First-principles data

Compound & System & Functional & Remark & Result \\
\hline
baddeleyite-type HfO$_{2}$ & vanadium on the hafnium site, charge +2, spin 1/2, about C1 symmetry, nucleus: O with 1 V at 1.73 Å and 2 Hf at 2.25 to 2.44 Å, 2.58 Å from the atom with the most spin & r2SCAN on HSE06 geometries & a lower, rearranged state exists & e²qQ/h for ¹⁷O -1.55 MHz; Voronoi atomic spin population ρ 0.028 electrons \\
α-cristobalite SiO$_{2}$(101) surface with 4.9 single silanol groups/nm² & reaction O-AlMe(OiPr)* + H2O → O-AlMe(OH)* + iPrOH (co-reactant's ligand exchange; following O-H* + AlMe2(OiPr) → O-AlMe(OiPr)* + CH4; the grafted Al is bonded to one O and one OH of the surface), simulation cell of area 1.63 nm² & rev-vdW-DF2//r2SCAN+rVV10 & r2SCAN+rVV10 missed its lab check on barriers & activation energy from the adsorbed state 0.26 eV; ΔE‡ relative to separated reactants -0.66 eV; back-reaction barrier from the surface-bound products 0.06 eV; largest energy rise from any state to any later state along the reaction coordinate, including product desorption 1.47 eV \\